Ba2Pd2Zn (Immm) | r²SCAN | abs. cross section per particle volume (small sphere in water, 400–700 nm): 23 μm²/μm³ | abs. cross section per particle volume (small sphere in water, 700–1350 nm): 8.0 μm²/μm³
intermetallic ScNb₄Mn₅ (P4/mmm, no. 123) | r²SCAN | abs. cross section per particle volume (small sphere in water, 400–700 nm): 9.9 μm²/μm³ | abs. cross section per particle volume (small sphere in water, 700–1350 nm): 3.8 μm²/μm³
intermetallic MgIrIn₂ (Cmcm, no. 63) | r²SCAN | abs. cross section per particle volume (small sphere in water, 400–700 nm): 18 μm²/μm³ | abs. cross section per particle volume (small sphere in water, 700–1350 nm): 5.0 μm²/μm³
lanthanum yttrium iridium germanide (La₂YIr₄Ge₃) (P4̄m2, no. 115) | r²SCAN | abs. cross section per particle volume (small sphere in water, 400–700 nm): 11 μm²/μm³ | abs. cross section per particle volume (small sphere in water, 700–1350 nm): 5.9 μm²/μm³
Pd2Ag2Zn (I4/mmm) | r²SCAN | abs. cross section per particle volume (small sphere in water, 400–700 nm): 25 μm²/μm³ | abs. cross section per particle volume (small sphere in water, 700–1350 nm): 5.2 μm²/μm³
intermetallic BaMg₂Pt₂ (I4/mmm, no. 139) | r²SCAN | abs. cross section per particle volume (small sphere in water, 400–700 nm): 21 μm²/μm³ | abs. cross section per particle volume (small sphere in water, 700–1350 nm): 8.3 μm²/μm³
SrCuGa2Al (I-4m2) | r²SCAN | abs. cross section per particle volume (small sphere in water, 400–700 nm): 15 μm²/μm³ | abs. cross section per particle volume (small sphere in water, 700–1350 nm): 9.1 μm²/μm³
Zr5Ga2Si2 (Cmce) | r²SCAN | abs. cross section per particle volume (small sphere in water, 400–700 nm): 14 μm²/μm³ | abs. cross section per particle volume (small sphere in water, 700–1350 nm): 5.2 μm²/μm³
intermetallic TaVMo₂ (P4/mmm, no. 123) | r²SCAN | abs. cross section per particle volume (small sphere in water, 400–700 nm): 11 μm²/μm³ | abs. cross section per particle volume (small sphere in water, 700–1350 nm): 4.2 μm²/μm³
Sc2Nb (C2/m) | r²SCAN | abs. cross section per particle volume (small sphere in water, 400–700 nm): 13 μm²/μm³ | abs. cross section per particle volume (small sphere in water, 700–1350 nm): 3.8 μm²/μm³
intermetallic HfTi₃Al₃ (P6₃/m, no. 176) | r²SCAN | abs. cross section per particle volume (small sphere in water, 400–700 nm): 12 μm²/μm³ | abs. cross section per particle volume (small sphere in water, 700–1350 nm): 4.2 μm²/μm³
magnesium rhodium phosphide (MgRh₂P₂) (I4/mmm, no. 139) | r²SCAN | abs. cross section per particle volume (small sphere in water, 400–700 nm): 16 μm²/μm³ | abs. cross section per particle volume (small sphere in water, 700–1350 nm): 5.7 μm²/μm³
intermetallic SrCu₁₁ (I4₁/amd, no. 141) | r²SCAN | abs. cross section per particle volume (small sphere in water, 400–700 nm): 24 μm²/μm³ | abs. cross section per particle volume (small sphere in water, 700–1350 nm): 2.4 μm²/μm³
intermetallic HoTl₃ (Pm3̄m, no. 221) | r²SCAN | abs. cross section per particle volume (small sphere in water, 400–700 nm): 16 μm²/μm³ | abs. cross section per particle volume (small sphere in water, 700–1350 nm): 2.7 μm²/μm³
ScMgAgAl (F-43m) | r²SCAN | abs. cross section per particle volume (small sphere in water, 400–700 nm): 19 μm²/μm³ | abs. cross section per particle volume (small sphere in water, 700–1350 nm): 6.0 μm²/μm³
intermetallic YMg₆Zn₆ (Immm, no. 71) | r²SCAN | abs. cross section per particle volume (small sphere in water, 400–700 nm): 8.8 μm²/μm³ | abs. cross section per particle volume (small sphere in water, 700–1350 nm): 2.8 μm²/μm³
La2ScRh4Sn3 (P-4m2) | r²SCAN | abs. cross section per particle volume (small sphere in water, 400–700 nm): 15 μm²/μm³ | abs. cross section per particle volume (small sphere in water, 700–1350 nm): 6.8 μm²/μm³
barium lanthanum sulfide (BaLa₄S₅) (C2/m, no. 12) | r2SCAN+rVV10 | abs. cross section per particle volume (small sphere in water, 400–700 nm): 31 μm²/μm³ | abs. cross section per particle volume (small sphere in water, 700–1350 nm): 26 μm²/μm³
intermetallic RuPdZnSn (Pmmm, no. 47) | r²SCAN | abs. cross section per particle volume (small sphere in water, 400–700 nm): 16 μm²/μm³ | abs. cross section per particle volume (small sphere in water, 700–1350 nm): 6.3 μm²/μm³
calcium lanthanum indium oxide (Ca₂LaInO) (P4/mmm, no. 123) | r²SCAN | abs. cross section per particle volume (small sphere in water, 400–700 nm): 20 μm²/μm³ | abs. cross section per particle volume (small sphere in water, 700–1350 nm): 5.5 μm²/μm³
Ca2IrZn (Amm2) | r²SCAN | abs. cross section per particle volume (small sphere in water, 400–700 nm): 21 μm²/μm³ | abs. cross section per particle volume (small sphere in water, 700–1350 nm): 6.1 μm²/μm³
Ru2TiGe (P4/mmm) | r²SCAN | abs. cross section per particle volume (small sphere in water, 400–700 nm): 6.4 μm²/μm³ | abs. cross section per particle volume (small sphere in water, 700–1350 nm): 2.4 μm²/μm³
cesium lead fluoride (CsPb₂F₇) (Cmmm, no. 65) | r²SCAN | abs. cross section per particle volume (small sphere in water, 400–700 nm): 1.5 μm²/μm³ | abs. cross section per particle volume (small sphere in water, 700–1350 nm): 30 μm²/μm³
Cu5Ga (R32) | r²SCAN | abs. cross section per particle volume (small sphere in water, 400–700 nm): 23 μm²/μm³ | abs. cross section per particle volume (small sphere in water, 700–1350 nm): 2.2 μm²/μm³
intermetallic SrMg₄Cu (Pmma, no. 51) | r²SCAN | abs. cross section per particle volume (small sphere in water, 400–700 nm): 17 μm²/μm³ | abs. cross section per particle volume (small sphere in water, 700–1350 nm): 4.1 μm²/μm³
neodymium palladium sulfide (NdPd₃S₄) (Pm3̄n, no. 223) | r²SCAN | abs. cross section per particle volume (small sphere in water, 400–700 nm): 15 μm²/μm³ | abs. cross section per particle volume (small sphere in water, 700–1350 nm): 4.2 μm²/μm³
intermetallic Y₂ScCu₆ (P6/mmm, no. 191) | r²SCAN | abs. cross section per particle volume (small sphere in water, 400–700 nm): 27 μm²/μm³ | abs. cross section per particle volume (small sphere in water, 700–1350 nm): 3.3 μm²/μm³
C2 Se1 Y2 (C2/c, no. 15) | r²SCAN | abs. cross section per particle volume (small sphere in water, 400–700 nm): 26 μm²/μm³ | abs. cross section per particle volume (small sphere in water, 700–1350 nm): 5.7 μm²/μm³
intermetallic Mg₂MoGa₃ (Cmcm, no. 63) | r²SCAN | abs. cross section per particle volume (small sphere in water, 400–700 nm): 10 μm²/μm³ | abs. cross section per particle volume (small sphere in water, 700–1350 nm): 5.2 μm²/μm³
intermetallic CaAu₈Zn₄ (I4/mmm, no. 139) | r²SCAN | abs. cross section per particle volume (small sphere in water, 400–700 nm): 21 μm²/μm³ | abs. cross section per particle volume (small sphere in water, 700–1350 nm): 2.5 μm²/μm³
intermetallic LaNiCuSn₂ (P4/nmm, no. 129) | r²SCAN | abs. cross section per particle volume (small sphere in water, 400–700 nm): 17 μm²/μm³ | abs. cross section per particle volume (small sphere in water, 700–1350 nm): 8.5 μm²/μm³
Y4ZrIr5 (P4/mmm) | r²SCAN | abs. cross section per particle volume (small sphere in water, 400–700 nm): 21 μm²/μm³ | abs. cross section per particle volume (small sphere in water, 700–1350 nm): 5.0 μm²/μm³